| crystal | space group | case | functional | remark | result | experiment |
|---|---|---|---|---|---|---|
| hexagonal Zr<sub>5</sub>AgSn<sub>3</sub> | #193 | aluminum-on-silver substitution (AlAg), 1-in-4 replacement | PBEsol | - | substitution energy -0.9 eV | - |
| tetragonal BeCdGeO<sub>4</sub> | #82 | lead-on-germanium substitution (PbGe), 1-in-5 replacement | GW (G0W0@r²SCAN) | - | theoretical widest gap near the Fermi level 3.621 eV; theoretical gap between filled and empty levels 3.621 eV | - |
| (11-20) trigonal ScAu<sub>2</sub>AgGa<sub>2</sub> surface | #164 | slab thickness = 4.4 Å | PBEsol | - | work function 4.5 eV | - |
| tetragonal RbNa<sub>2</sub>ReO<sub>4</sub> | #82 | - | r²SCAN | - | formation energy -1.8 eV per atom | - |
| ferroelectric LiNbO3 | R3c | Pt substituting for Nb, 1 in 8 | DD-RSH-CAM | - | theoretical widest gap near the Fermi level 2.287 eV; net spin moment of the cell 1 μB; largest spin moment on one atom 0.425 μB | undoped LiNbO3 (R3c): band gap = 4.0 eV (approximate value) |
| (110) tetragonal magnesium germanium nitride surface | #122 | slab thickness = 6.6 Å | rev-vdW-DF2 | - | ionization energy 5.5 eV | - |
| NiCu3Al | Cm | - | PBEsol+DMFT | - | largest lasting moment of a d shell in the paramagnet 0.245 μB; largest instantaneous moment of a d shell 1.010 μB; mass enhancement of the quasiparticles 1.666 | - |
| Cu6BiSbSe8 | Amm2 | - | HSE06 | doubtful: it includes the strain energy of another functional's geometry | formation energy -0.2 eV per atom | - |
| Be2Zn2STe3 | P-4m2 | Cu substituting for Be, 1 in 8 | HSE06 | doubtful: it includes the strain energy of another functional's geometry | substitution energy 1.1 eV | - |
| monoclinic Hf<sub>3</sub>S<sub>2</sub>SeTe<sub>3</sub> | #8 | - | r²SCAN+D3(BJ) | - | lattice constant a 14.92 Å; lattice constant b 3.815 Å; lattice constant c 9.150 Å; density 7.094 g/cm³; mean distance to the nearest neighbour 2.656 Å; β of the conventional cell 107.4 ° | - |
| monoclinic In<sub>6</sub>P<sub>4</sub>SbAs | #6 | - | r²SCAN+D4 | doubtful: it includes the strain energy of another functional's geometry | energy of mixing from In3P2As and In3P2Sb in the Pmm2 structure 1.061 meV/atom | - |
| tetragonal MnHgC<sub>4</sub>N<sub>4</sub>Se<sub>4</sub> | #82 | gallium-on-carbon substitution (GaC), 1-in-8 replacement | PBEsol | - | net spin moment of the cell 7 μB; largest spin moment on one atom 3.856 μB | - |